Hf₄C₃N (space group Pm3̄m) by PBE → DOS within ~0.4 eV of E_F 0.189 states/eV per atom
Pb₃GeS₄, two-dimensional crystal by LDA → ω_max(Γ) of the simulation cell 326.8 cm^-1